Simulation summary

Q: What does HSE06 hybrid DFT give for wurtzite AlN with Zn on 6.25% of the cation sites and compensating vacancies on 2.08% of the N sites (unstressed, disorder represented by a single Al45Zn3N47 quasirandom cell)?
A: The clamped static relative permittivity perpendicular to the c axis is 7.87 and the ε_33^S (static) is 9.41.

Task: estimate the r2SCAN meta-GGA result for a Zn atom (neighbours O at 1.98, 2.00, 2.11, 2.14 and 2.24 Å; nearest metal Ga at 2.85 Å; 2.56 Å from the defect) at interstitial H (charge +1; as a hydroxyl; nearest metals Ga at 2.4 Å, In at 2.5 Å, Zn at 2.6 Å, In at 2.6 Å and Zn at 3.0 Å) in amorphous In-Ga-Zn oxide (In:Ga:Zn = 2:1:1) (remark: not checked against measurements; a learned potential made the glass; without the cell's charged background, about 0.2 eV higher per unit of positive charge; with the core hole its sign may differ).
Answer: initial-state chemical shift of the Zn 1s binding energy from its mean in the defect-free film -0.04 eV and Zn 1s binding energy shift without final-state effects, relative to the same atom in the absence of the defect -0.17 eV

Q: What does HSE06 on r²SCAN geometries give for an O atom (bonded to 2 Ga and 1 Zn; 3.26 Å from the defect) at interstitial H (charge -1; as H on metal; nearest metals Zn at 1.7 Å, In at 1.8 Å, Ga at 2.8 Å, In at 3.2 Å and Zn at 3.2 Å) in amorphous indium gallium zinc oxide with an atomic ratio of In:Ga:Zn = 1:3:2 (remark: such values missed their lab check; a learned potential made the glass; the structure isn't a minimum in HSE06; usually not the lowest form at this charge)?
A: The ¹⁷O C_Q is 4.66 MHz.

Task: estimate the r2SCAN meta-GGA result for Mn on In's site at the coherent twin boundary on (111) in InAs in F-43m (a rotation twin, charge -1) (remark: not checked against measurements).
Answer: dopant segregation energy at the site closest to the fault plane, taken from the side of the polar fault with the lower dopant energy, negative values meaning segregation is favored 0.000 eV and dopant segregation energy at the most favorable site near the fault, taken from the side of the polar fault with the lower dopant energy, negative values meaning segregation is favored -0.002 eV

Q: What does r²SCAN+rVV10//rev-vdW-DF2 give for the reaction HF* → F* + H* on Ir(111) (remark: not checked against measurements)?
A: The ΔE_rxn (species adsorbed separately) is -0.24 eV.

Task: estimate the rev-vdW-DF2//r²SCAN+rVV10 result for the reaction C2H5O* + H* → EtOH at a full inhibitor layer of ethanol (bound by EtOH + OH* → C2H5O* + H2O; 5.4 per nm²) on amorphous Al2O3 with 7.2×10¹⁴ OH/cm² (supercell area of 1.11 nm²) (remark: r2SCAN+rVV10 missed its lab check on layers' densities and losses; one patch of a glass that a learned potential made; the slab has a lower form).
Answer: activation energy barrier 0.24 eV, energy of reaction to the adsorbed products 0.02 eV, ΔE_rxn (separated products) 0.75 eV and desorption energy of the gaseous by-product 0.73 eV

Task: estimate the ωB97M-V//ωB97X-D3(BJ) result for the gas-phase dissociative electron attachment e⁻ + TeH(NHMe) → Te(NHMe) + H⁻ (remark: not checked against measurements).
Answer: thermodynamic threshold (T = 0 K) 1.78 eV

Q: What does transition-state theory on rev-vdW-DF2//r²SCAN+rVV10 give for the reaction O-H* + Hf(NMe2)4 → O-Hf(NMe2)3* + HNMe2 (Hf(NMe2)4 = tetrakis(dimethylamido)hafnium) at a full inhibitor layer of tris(dimethylamino)(methyl)silane (bound by SiMe(NMe2)3 + H* → SiC5H15N2* + C2H7N; 1.4 per nm²), less one molecule per cell, on amorphous SiO2 with 4.1 OH per nm² (1.45 nm² cell, gas at 10 Pa) (remark: not checked against measurements; an upper limit; one patch of a glass that a learned potential made; other bonds change too; the slab has a lower form; with estimated vibrations)?
A: The log10 of the site-normalised net rate (s⁻¹) at 150 °C, parallel reactions not considered is 4.1, the log10 of the site-normalised net rate (s⁻¹) at 250 °C, parallel reactions not considered is 4.1 and the log10 of the site-normalised net rate (s⁻¹) at 350 °C, parallel reactions not considered is 4.0.

Task: estimate the PBEsol on HSE06 geometries result for the Sn-N pair (Sn_Si–N_Si) in Si (charge 0, spin 1/2, about C3v symmetry, nucleus: N with 3 Si at 1.86 to 1.87 Å, part of the defect, 2.84 Å from the atom with the most spin).
Answer: ¹⁴N Fermi contact hyperfine constant 78.9 MHz, dipolar hyperfine coupling T of ¹⁴N (A∥ = A_iso + 2T) 2.76 MHz, C_Q(¹⁴N) -2.02 MHz and integrated spin magnetization in the atom's Voronoi volume 0.105 electrons

Q: What does r2SCAN meta-GGA give for an O vacancy with added H and OH near the interface of amorphous SiO2 on amorphous InGaZnO4 (model 2) (5.7 Å into the amorphous SiO2 from interface 1) (remark: one site in one model; a lower structure may be missing; not checked against measurements)?
A: The defect passivation energy versus isolated H2 and O2 molecules, negative if exothermic, E_F at mid-gap of amorphous InGaZnO4 is -4.32 eV and the passivation reaction energy (negative if exothermic) from H2O (Fermi level at mid-gap of amorphous InGaZnO4) is -1.83 eV.

Task: estimate the r²SCAN with semicore states result for a Ga atom (bonded to 4 O at 1.84 to 1.89 Å) in amorphous In-Ga-Zn oxide (In:Ga:Zn = 2:2:1) (defect-free, quenched sample 6) (remark: such values missed their lab check; a learned potential made the glass).
Answer: ⁷¹Ga QCC (C_Q) 18.1 MHz

Task: estimate the transition-state theory on ωB97M-V//r²SCAN+rVV10 result for the etch step (*Ge)2(*SiH)GeF + HF(g) + H2O(g) → (*Ge)(*SiH)GeF2 + *GeH + H2O(g) (HF breaking the Ge-Ge back bond, with H2O as the proton's relay) on Si0.5Ge0.5(100) 2×1 with a single H bonded to each dimer atom (cell area 1.22 nm²) (remark: r2SCAN+rVV10 missed its lab check on barriers; one random arrangement of the alloy).
Answer: log10 of the rate coefficient in s⁻¹ for crossing the activation barrier from the adsorbed state, 25 °C -17.3, log10 of the rate coefficient in s⁻¹ for crossing the activation barrier from the adsorbed state, 250 °C -4.9 and log10 of the rate coefficient in s⁻¹ for crossing the activation barrier from the adsorbed state, 600 °C 1.8

Task: estimate the r²SCAN with half a core hole result for the mean spectrum of 8 random O atoms in a-InGaZnO4 (cooling rate 270 K/ps) (defect-free, melt-quenched sample 2, broadened by 1 eV, energy scale aligned to the experimental peak of ZnO) (remark: not checked against measurements; a learned potential made the glass).
Answer: O K-edge XANES peak height (absolute cross section, peak 1 of 2) 0.95 Mb and σ_peak (O K-edge, 2nd of 2 peaks) 0.96 Mb

Q: What does r2SCAN meta-GGA give for N_O in the Pt(111)/a-Al2O3/Pt(111) stack (interface 1, 1.1 Å from the electrode's outermost plane, site bonded to 2 Al and 1 Pt, 9.9×10¹³ /cm²) (remark: one site in one model; the defect moves or rebonds away from this site)?
A: The ΔN_Bader of the electrode due to the defect (positive for electrons gained) is -0.02, the d_min of the N atom (bond to Al) is 1.92 Å and the net Bader charge of the N atom is -1.07 e.

Q: What does r²SCAN+rVV10//rev-vdW-DF2 give for Co(CH3CH(CH3)NCHCNCH(CH3)CH3) adsorbed on Co/Si-terminated CoSi(100) precovered with 12.8 Si per nm² (A = 1.56 nm²) (remark: the same calculation in rev-vdW-DF2 missed its lab check on clean surfaces; the energy of spin polarization is rev-vdW-DF2's; the slab's lower magnetic state isn't used)?
A: The ΔΔE_ads vs. clean surface (positive = weaker binding) is 0.15 eV.

Task: estimate the r²SCAN+rVV10 result for a freestanding (100)-oriented nonpolar Pbcn Hf0.5Zr0.5O2 thin film with a thickness of 6 cation layers (clean slab, Hf and Zr on alternating planes, indexed to a 4.9 × 5.7 × 5.2 Å bulk cell) (remark: not checked against measurements).
Answer: cation Bader charge averaged over cation layer 1 on both sides (layer 1 = outermost) 2.56 e, cation Bader charge averaged over cation layer 2 on both sides (layer 1 = outermost) 2.68 e and cation Bader charge averaged over cation layer 3 on both sides (layer 1 = outermost) 2.68 e

Q: What does r²SCAN+rVV10//rev-vdW-DF2 give for the surface reaction CH3C(C)CH_ads → CH3CC_ads + CH_ads at the Al/Co-terminated (110) surface of CoAl (remark: not checked against measurements; the slab's lower magnetic state isn't used)?
A: The ΔE_rxn (species adsorbed separately) is -0.56 eV.

Q: What does rev-vdW-DF2 give for the reaction Mo(acac)* + O* → Mo(CH3C(O)CC(CH3)O)* + OH* on Mo(110) (acac: acetylacetonate) (remark: this method missed its lab check; the barrier may be far too high, as the path may not begin at the reactant's lowest pose)?
A: The E_a relative to separately adsorbed reactants is 1.77 eV.

Q: What does optB88-vdW//rev-vdW-DF2 give for CNH_ads → CN_ads + H_ads on silicon-terminated CoSi2(111) (remark: the same calculation in rev-vdW-DF2 missed its lab check)?
A: The activation barrier relative to the adsorbed reactant is 1.28 eV.

Q: What does r2SCAN meta-GGA give for the hcp-Ru(0001)/rocksalt-TiN(001) (6 atomic layers)/hcp-Ru(0001) junction (lowest layer named first, shared in-plane supercell holding 16:11:16 surface cells, peak strain 2.1%, angle between close-packed rows across the lower interface 4°, across the upper 4°) (remark: an idealized interface; a lower structure may exist)?
A: The interplanar separation across the TiN/upper Ru interface is 2.24 Å, the shortest N–Ru interatomic distance at the upper Ru/TiN interface is 2.16 Å and the shortest Ti–Ru interatomic distance at the upper Ru/TiN interface is 2.42 Å.

Q: What does HSE06 on r²SCAN+rVV10 geometries give for the 180° domain wall parallel to (11-20) in ZnSe (wurtzite, P6_3mc) (armchair inversion domain boundary) (remark: not checked against measurements; small changes of the gap are unreliable)?
A: The calculated bandgap energy (of a single domain, on the supercell's k-mesh) is 2.38 eV, the calculated bandgap energy (with the walls, on the supercell's k-mesh) is 2.42 eV, the valence band edge relative to the single-domain value is -0.01 eV and the conduction band edge relative to a single domain's is 0.04 eV.

Task: estimate the r²SCAN+rVV10 result for Rh adatom on a free-standing 1T-TiS2 monolayer containing a single top-layer S vacancy (deposited from above, final relaxed position, 47 atoms in the periodic sheet).
Answer: work function on the side with the atom 5.59 eV

Q: What does rev-vdW-DF2//r²SCAN+rVV10 give for the reaction Al(CH3)3(g) + H* → Al(CH3)2* + CH4(g) (exchange with a surface group; the molecule's C atom bonds to the surface group's H atom, and the rest of the molecule stays on the surface) at a surface Al atom on hydrogen-covered AlN(0001) (H on 3 of every 4 surface atoms, 1.00 nm² slab cell) (remark: not checked against measurements; other bonds change too)?
A: The reaction energy ΔE, separated reactants → separated products is -1.75 eV, the pre-desorption reaction energy, from separated reactants to adsorbed products is -1.86 eV and the desorption energy of the gaseous product is 0.11 eV.

Task: estimate the DFT-LDA result for AlN (wurtzite), Nd content 4.17% of cation sites (unstressed, disorder represented by a single Al46Nd2N48 quasirandom cell).
Answer: stiffened longitudinal acoustic velocity along c 10.21 km s⁻¹